DFT results

At the r2SCAN+U level, rhombohedral SrMnC$_{2}$O$_{6}$ [R-3c] shows a calculated band gap of 4.38 eV.

According to r2SCAN, the (001) face of tetragonal Pb$_{2}$Nd$_{2}$Ca$_{4}$CO [P4/mmm] has an E$_{surf}$ of 0.93 J/m^2.